Calculated properties

Pd6SiTe2 [P-62m]; DFT-PBEsol; bulk modulus 136 GPa
K2NiC2 [P-3m1]; r2SCAN+rVV10; density 2.45 g/cc; E_hull (compound itself excluded from the hull) 101 meV atom⁻¹; cohesive energy Ec 4.35 eV atom⁻¹
monoclinic Y3ScO4(O2)2 [C2/m, #12]; r2SCAN+rVV10; density 4.91 g/cc; cohesive energy Ec 6.53 eV atom⁻¹
trigonal B14C12N13 [P-3, #147]; DFT-HSE06; computed bandgap 1.08 eV
cubic Fe7Co8Al [Pm-3m, #221]; DFT-r2SCAN; E_f -0.26 eV atom⁻¹
LiHCO3 [P21/c]; DFT-HSE06; computed Eg (direct) 7.84 eV
trigonal AlSiCN [P3m1, #156], (11-20) surface plane, against: TiO2; HSE06, as a correction to r2SCAN+rVV10; ionization energy I from DFT-HSE06 4.72 eV; EA (HSE06) 2.74 eV
rhombohedral Li2SrBiI [R-3m, #166]; HSE06+D3; computed Eg (direct) 2.39 eV; density 5.12 g/cc
tetragonal PrCoSi [P4/nmm, #129]; DFT-r2SCAN; density 6.47 g/cc; E_hull (compound itself excluded from the hull) -62 meV atom⁻¹; electronic density of states at the Fermi level N(EF) 0.31 per eV per atom
orthorhombic Zn14InGa3O20 [Cmc21, #36]; DFT-HSE06; computed bandgap 2.19 eV
hexagonal ScNi6Si4 [P-6m2, #187], He_i; DFT-r2SCAN; single-atom helium binding energy in the host -3.22 eV; V(host + one He atom) − V(host) 6.8 Å^3; net cell magnetic moment change ΔM for one added He atom 0.00 μB
orthorhombic RbAuSe [Cmcm, #63], (100) surface plane; r2SCAN+rVV10; ionization potential (IP) 4.44 eV
tetragonal Ti4SeS [P4mm, #99]; r2SCAN+rVV10; shear modulus G 51 GPa; E-modulus 123 GPa
tetragonal MgCoGe [P4/nmm, #129], (001) surface plane, slab: large; DFT-r2SCAN; DFT-r2SCAN adsorption energy of atomic carbon 3.55 eV; ΔE_ads(CH3) at the r²SCAN level 0.70 eV; r²SCAN adsorption energy difference ΔE_C − ΔE_CH3 2.85 eV
rhombohedral InPaO3 [R3m, #160]; r2SCAN+rVV10; density 7.98 g/cc; E_hull (compound itself excluded from the hull) 172 meV atom⁻¹; cohesive energy Ec 6.48 eV atom⁻¹
AgMg2AlS4 [I-4]; DFT-r2SCAN; mean atomic volume 22.0 Å³/atom